Computed values

According to r²SCAN + SOC, MgPd2PtO6 in Cmmm (remark: The undoped crystal's own electrons and holes change the coefficient by 10 μV/K or more up to 10²⁰ per cm³ at 300 K, up to 10²⁰ at 600 K and up to 10²¹ at 900 K, and the second set's often at heavier doping and lower temperature too. Those values hang on the gap, and on giving electrons and holes the same relaxation time. r2SCAN usually makes a gap too narrow. HSE06 gives these bands a gap of 0.32 eV) has an electrical conductivity per relaxation time σ/τ of the undoped material at 300 K of 3.4 ×10¹⁸ per Ω m s, an electrical conductivity per relaxation time σ/τ of the undoped material at 600 K of 12 ×10¹⁸ per Ω m s and an electrical conductivity per relaxation time σ/τ of the undoped material at 900 K of 22 ×10¹⁸ per Ω m s.